{"formula": "Zn2SnSe4", "sg": "I-4", "case": "N on Se's site", "xc": "r2SCAN+rVV10 with HSE06 band edges", "remark": "further charges may be stable", "emission FWHM at 300 K for electron capture in charge state 0 [eV]": 0.32}
{"formula": "monoclinic aluminum orthoniobate", "sg": "C2/m, #12", "case": "Mg replacing Al (Mg_Al)", "xc": "r2SCAN with HSE06 band edges", "emission FWHM at 300 K for electron capture in charge state 0 [eV]": 0.75}